- a-Al2O3/a-In3GaZn2O8 interface with a nearby oxygen vacancy, d_int = 5.2 Å (in a-Al2O3, from interface #1): HSE06 (remark: one site in one model; shallow levels aren't counted; a nearby site is lower; a lower state of another sort isn't counted; a lower structure may be missing) Fermi-level-independent charge state in the band gap of amorphous In3GaZn2O8 2 e
- W on In's site near the interface of amorphous HfO2 on amorphous In3GaZn2O8, 1.3 Å into the amorphous In3GaZn2O8 from interface 1: r2SCAN (remark: one site in one model; shallow levels aren't counted; includes a wider rearrangement of the stack) Fermi-level-independent charge state in the band gap of amorphous In3GaZn2O8 3 e